DFT results

We ran r²SCAN+rVV10 on As2P (C2/m) and found that its stiffness coefficient c46 is 12.9 GPa.

When RuTiBaO6 (P312, no. 149) is calculated with DFT-r2SCAN (remark: elastically unstable), the stiffness coefficient c11 is 169 GPa, the stiffness coefficient c12 is 127 GPa, the stiffness coefficient c13 is 51.2 GPa, the stiffness coefficient c33 is 96.0 GPa, the stiffness coefficient c44 is 23.3 GPa and the stiffness coefficient c15 is -29.4 GPa.

When orthorhombic Ag8SiS6 is calculated with DFT-r2SCAN, the stiffness coefficient c44 is 16.3 GPa, the stiffness coefficient c55 is 16.3 GPa and the stiffness coefficient c66 is 8.9 GPa.

We ran DFT-r2SCAN on Mn2ScYSi2C (Cm, no. 8) and found that its stiffness coefficient c46 is 5.1 GPa.

We ran DFT-r2SCAN on ZrSc5P6 (C2/m, no. 12) and found that its stiffness coefficient c46 is 19.6 GPa.

When Ba3In2Sb4 (Pnnm) is calculated with r²SCAN+rVV10, the stiffness coefficient c44 is 35.1 GPa, the stiffness coefficient c55 is 19.9 GPa and the stiffness coefficient c66 is 14.5 GPa.

When Al2Co3B2 (Cmmm, no. 65) is calculated with DFT-r2SCAN, the stiffness coefficient c44 is 131 GPa, the stiffness coefficient c55 is 164 GPa and the stiffness coefficient c66 is 132 GPa.

We ran r²SCAN+rVV10 on Ce2Cs2S5 (Cmce, no. 64) and found that its stiffness coefficient c11 is 73.5 GPa, its stiffness coefficient c12 is 18.1 GPa, its stiffness coefficient c13 is 18.4 GPa, its stiffness coefficient c22 is 79.3 GPa, its stiffness coefficient c23 is 49.2 GPa and its stiffness coefficient c33 is 79.2 GPa.

We ran r²SCAN+rVV10 on PdTeO3 (P21/m) and found that its stiffness coefficient c44 is 31.1 GPa, its stiffness coefficient c55 is 30.9 GPa, its stiffness coefficient c66 is 13.9 GPa, its stiffness coefficient c15 is -2.0 GPa, its stiffness coefficient c25 is -24.7 GPa and its stiffness coefficient c35 is 18.3 GPa.

We ran DFT-r2SCAN on MoVSi4 (C2/m, no. 12) and found that its stiffness coefficient c46 is 6.0 GPa.

When VCoNiRh (Pmmm) is calculated with DFT-r2SCAN, the stiffness coefficient c44 is 172 GPa, the stiffness coefficient c55 is 180 GPa and the stiffness coefficient c66 is 147 GPa.

We ran DFT-r2SCAN on SnMo3Nb3Si (R3, no. 146) and found that its stiffness coefficient c15 is 0.3 GPa.

We ran DFT-r2SCAN on BiY3O3 (C2/m, no. 12) and found that its stiffness coefficient c44 is 45.5 GPa, its stiffness coefficient c55 is 48.7 GPa, its stiffness coefficient c66 is 51.2 GPa, its stiffness coefficient c15 is 8.8 GPa, its stiffness coefficient c25 is 5.0 GPa and its stiffness coefficient c35 is -10.5 GPa.

When CuGe12Si16P3 (P1, no. 1) is calculated with DFT-r2SCAN, the stiffness coefficient c44 is 57.8 GPa, the stiffness coefficient c55 is 65.5 GPa, the stiffness coefficient c66 is 56.7 GPa, the stiffness coefficient c14 is -1.9 GPa, the stiffness coefficient c15 is -2.7 GPa and the stiffness coefficient c16 is -13.2 GPa.

We ran DFT-r2SCAN on K2Cu5(OH)4Cl8·2H2O (Pc, no. 7) and found that its stiffness coefficient c11 is 44.7 GPa, its stiffness coefficient c12 is 17.4 GPa, its stiffness coefficient c13 is 14.7 GPa, its stiffness coefficient c22 is 37.4 GPa, its stiffness coefficient c23 is 12.8 GPa and its stiffness coefficient c33 is 44.2 GPa.

We ran r²SCAN+rVV10 on (H3O)Cl·H2O (P21/c) and found that its stiffness coefficient c46 is -2.6 GPa.

When MgGeS3 (P21/c) is calculated with r²SCAN+rVV10, the stiffness coefficient c44 is 16.0 GPa, the stiffness coefficient c55 is 11.5 GPa, the stiffness coefficient c66 is 12.4 GPa, the stiffness coefficient c15 is -1.4 GPa, the stiffness coefficient c25 is -1.9 GPa and the stiffness coefficient c35 is -9.2 GPa.

We ran DFT-r2SCAN on La2SiO5 (lanthanum oxyorthosilicate) (C2/c, no. 15) and found that its stiffness coefficient c44 is 44.0 GPa, its stiffness coefficient c55 is 54.3 GPa, its stiffness coefficient c66 is 33.2 GPa, its stiffness coefficient c15 is 2.2 GPa, its stiffness coefficient c25 is 4.1 GPa and its stiffness coefficient c35 is 22.7 GPa.

We ran r²SCAN+rVV10 on ZrSbSe4 (C2/m, no. 12) and found that its stiffness coefficient c46 is -2.5 GPa.

When CdHgS2 (Pmn21, no. 31) is calculated with r²SCAN+rVV10, the stiffness coefficient c44 is 12.1 GPa, the stiffness coefficient c55 is 12.5 GPa and the stiffness coefficient c66 is 13.7 GPa.

We ran DFT-r2SCAN on AgTeOF3 (P42/n) and found that its stiffness coefficient c11 is 54.2 GPa, its stiffness coefficient c12 is 25.3 GPa, its stiffness coefficient c13 is 37.3 GPa, its stiffness coefficient c33 is 70.6 GPa, its stiffness coefficient c44 is 13.9 GPa and its stiffness coefficient c66 is 10.4 GPa.

We ran DFT-r2SCAN on ZnCaSi2N4 (I-4, no. 82) and found that its stiffness coefficient c16 is 3.3 GPa.

We ran r²SCAN+rVV10 on MnSbS2Cl (Pnma, no. 62) and found that its stiffness coefficient c44 is 33.5 GPa, its stiffness coefficient c55 is 26.0 GPa and its stiffness coefficient c66 is 27.8 GPa.

We ran r²SCAN+rVV10 on Sr6Te3Se2S (C2/m) and found that its stiffness coefficient c11 is 95.0 GPa, its stiffness coefficient c12 is 15.2 GPa, its stiffness coefficient c13 is 16.3 GPa, its stiffness coefficient c22 is 75.7 GPa, its stiffness coefficient c23 is 35.2 GPa and its stiffness coefficient c33 is 74.7 GPa.